F⁻-induced Mo–O bond scission in the MoO3 model cluster MoO2(OH)-OMoO2OH in water, 4 additional explicit water molecules, 1 M etchant, pathway in which the metal first binds the incoming group by r²SCAN-D4/SMD//B3LYP-D4 (remark: this method missed its lab check; the metal has fewer neighbors than in many solids, so may react far more easily than its film; the metal may hold too few waters; ωB97M-V's barriers on metals are below measured ones; forms with a further bridge, which can be much lower, were left out) → maximum Gibbs energy rise from the reactants or any minimum to a later transition state at 25 °C 28.5 kJ/mol, base-10 logarithm of the per-bond Eyring rate in s⁻¹ at 25 °C and an etchant concentration of 1 mol L⁻¹ 7.8
breaking of the Si–N bond by two molecules of aqueous HF in a Si(NH2)2(OH)-N(SiH3)2 cluster representing silicon nitride, with 3 extra water molecules treated explicitly, 1 mol L⁻¹ preassembled etchant, via an associative pathway by PBE0-D3(BJ)/SMD//B3LYP-D4 (remark: this method missed its lab check; probably overstates the barrier, as another protonated group would leave first; ωB97M-V's Si-N barriers are far below those from measured etch rates) → maximum Gibbs energy rise from the reactants or any minimum to a later transition state at 25 °C 70.3 kJ/mol, log10 k (Eyring, per bond, k in s⁻¹, 25 °C, 1 M preassociated etchant) 0.5
reaction of H3O⁺(aq) with the ZrO2 model cluster Zr(OH)3-OZr(OH)3 that hydrolyzes the Zr–O bond, 1 M etchant, no further explicit water, hydrolysis by ωB97M-V/SMD//B3LYP-D4 (remark: this method missed its lab check; the metal has fewer neighbors than in many solids, so may react far more easily than its film; the metal may hold too few waters; with so few waters the barrier may be far off; ωB97M-V's barriers on metals are below measured ones; forms with a further bridge, which can be much lower, were left out) → maximum Gibbs energy rise from the reactants or any minimum to a later transition state at 25 °C 61.1 kJ/mol, base-10 logarithm of the per-bond Eyring rate in s⁻¹ at 25 °C and an etchant concentration of 1 mol L⁻¹ 2.1
aqueous reaction Si(OH)3-NHSi(OH)3 + H2PO4⁻ (Si–N scission, SiN_x cluster model), associative attack at 1 molar etchant, with 3 more water molecules included explicitly by PBE0-D3(BJ)/SMD//B3LYP-D4 (remark: this method missed its lab check; ωB97M-V's Si-N barriers are far below those from measured etch rates) → maximum Gibbs energy rise from the reactants or any minimum to a later transition state at 25 °C 60.9 kJ/mol, base-10 logarithm of the per-bond Eyring rate in s⁻¹ at 25 °C and an etchant concentration of 1 mol L⁻¹ 2.1
the aqueous oxidation of the Al-N bond of AlCl2(H2O)-NH2 (a cluster model of AlN) by H2O2, 3 further explicit waters, etchant at 1 mol/L, multistep oxidation by DLPNO-CCSD(T)/CBS//B3LYP-D4 plus ωB97M-V/SMD solvation (remark: this method missed its lab check; B3LYP-D4 and ωB97M-V disagree, so the saddle may be misplaced; the metal has fewer neighbors than in many solids, so may react far more easily than its film; the metal may hold too few waters; ωB97M-V's barriers on metals are below measured ones) → maximum Gibbs energy rise from the reactants or any minimum to a later transition state at 25 °C 164.5 kJ/mol, base-10 logarithm of the per-bond Eyring rate in s⁻¹ at 25 °C and an etchant concentration of 1 mol L⁻¹ -16.0
OH⁻ attack, with N(CH3)4⁺, on the Si-Si bond of Si(OH)-Si in water, at a corner site of a ten-atom Si cluster capped with H that models a Si(111) surface, direct reaction with 1 M pre-associated etchant without forming an adduct, 3 extra explicit solvent waters by PBE0-D3(BJ)/SMD//B3LYP-D4 (remark: this method missed its lab check; a lower path may exist) → maximum Gibbs energy rise from the reactants or any minimum to a later transition state at 25 °C 72.3 kJ/mol, log10 k (Eyring, per bond, k in s⁻¹, 25 °C, 1 M preassociated etchant) 0.1
aqueous Nb-O scission with the HF/H3O⁺ pair as the etchant (NbO(OH)2-ONbO(OH)2 cluster for Nb2O5), 3 extra explicit H2O, [preassociated etchant] = 1 M, via initial coordination of the entering group to the metal by r²SCAN-D4/SMD//B3LYP-D4 (remark: this method missed its lab check; the metal has fewer neighbors than in many solids, so may react far more easily than its film; the metal may hold too few waters; ωB97M-V's barriers on metals are below measured ones; forms with a further bridge, which can be much lower, were left out) → maximum Gibbs energy rise from the reactants or any minimum to a later transition state at 25 °C 38.7 kJ/mol, log10 k (Eyring, per bond, k in s⁻¹, 25 °C, 1 M preassociated etchant) 6.0
aqueous cleavage of the Si-O bond of Si(NH2)2(OH)-OSiH3 (a cluster model of silicon oxynitride) by HO2⁻ (keeping its O-O bond), associative attack at 1 molar etchant, with 3 more water molecules included explicitly by PBE0-D3(BJ)/SMD//B3LYP-D4 (remark: this method missed its lab check; probably overstates the barrier, as another protonated group would leave first) → Gibbs free energy barrier at 25 °C (largest rise from the reactants or any preceding minimum, including off-path minima) 56.8 kJ/mol, base-10 logarithm of the per-bond Eyring rate in s⁻¹ at 25 °C and an etchant concentration of 1 mol L⁻¹ 2.9
aqueous reaction of H2SO5 with GeH(GeH3)2-GeH3 (a model cluster for germanium) that oxidizes the Ge–Ge bond, one-step oxidation mechanism, with 3 additional explicit waters, etchant as a preformed complex at 1 M by LC-ωPBE-D3(BJ)/SMD//B3LYP-D4 (remark: this method missed its lab check; B3LYP-D4 and ωB97M-V disagree, so the saddle may be misplaced; ωB97M-V's barriers for Ge and SiGe are far above those from measured etch rates) → maximum Gibbs energy rise from the reactants or any minimum to a later transition state at 25 °C 165.1 kJ/mol, log10 k (Eyring, per bond, k in s⁻¹, 25 °C, 1 M preassociated etchant) -16.1
HF-induced splitting of Zr(OH)3-OZr(OH)3 (ZrO2 model cluster) at its Zr–O bond under aqueous conditions, 6 additional explicit water molecules, 1 M etchant, pathway in which the metal first binds the incoming group by LC-ωPBE-D3(BJ)/SMD//B3LYP-D4 (remark: this method missed its lab check; the vibrations don't confirm a saddle; the metal has fewer neighbors than in many solids, so may react far more easily than its film; the metal may hold too few waters; ωB97M-V's barriers on metals are below measured ones; forms with a further bridge, which can be much lower, were left out) → maximum Gibbs energy rise from the reactants or any minimum to a later transition state at 25 °C 46.3 kJ/mol, base-10 logarithm of the per-bond Eyring rate in s⁻¹ at 25 °C and an etchant concentration of 1 mol L⁻¹ 4.7
H3PO4-assisted attack of water on Si(OH)3-OTi(OH)3 (a cluster representing titanium silicate) that breaks the Si–O bond in aqueous solution, associative attack at 1 molar etchant, with 3 more water molecules included explicitly by r²SCAN-D4/SMD//B3LYP-D4 (remark: this method missed its lab check; the metal has fewer neighbors than in many solids, so may react far more easily than its film; the metal may hold too few waters; forms with a further bridge, which can be much lower, were left out) → maximum Gibbs energy rise from the reactants or any minimum to a later transition state at 25 °C 83.8 kJ/mol, base-10 logarithm of the per-bond Eyring rate in s⁻¹ at 25 °C and an etchant concentration of 1 mol L⁻¹ -1.9
aqueous-phase, H2PO4⁻-mediated Si–N hydrolysis of the SiN_x cluster model Si(NH2)3-N(SiH3)2, associative attack at 1 molar etchant, with 3 more water molecules included explicitly by LC-ωPBE-D3(BJ)/SMD//B3LYP-D4 (remark: this method missed its lab check; another of the molecules may react from a side branch more easily; a lower path may exist; ωB97M-V's Si-N barriers are far below those from measured etch rates) → maximum Gibbs energy rise from the reactants or any minimum to a later transition state at 25 °C 45.2 kJ/mol, base-10 logarithm of the per-bond Eyring rate in s⁻¹ at 25 °C and an etchant concentration of 1 mol L⁻¹ 4.9